Simulation summary

Formula  Method  Remark  E_act vs. separately adsorbed reactants [eV]
surface reaction CHC(CF3)O* + O* ⟶ CC(CF3)O* + OH* on the Ru(0001) slab  optB88-vdW//rev-vdW-DF2  the same calculation in rev-vdW-DF2 missed its lab check  1.63
reaction between adsorbed Al(CH3CH(CH2)CH3)3 and adsorbed CuI that yields adsorbed Al(CH3CH(CH2)CH3)3I and an adsorbed Cu atom on the Al-terminated (001) surface of θ-CuAl2  rev-vdW-DF2  this method missed its lab check; only an estimate, as no saddle converged; further bonds break past the saddle  1.55